| compound | symmetry | case | functional | κ$_L$ along a [W m⁻¹ K⁻¹] | lattice thermal conductivity κ$_l$ in the b direction [W m⁻¹ K⁻¹] | κ$_L$,c [W m⁻¹ K⁻¹] |
|---|---|---|---|---|---|---|
| BiCrNbO6 | Cmm2 | at 600 K | r2SCAN+U | 2.3 | 2.2 | 2.5 |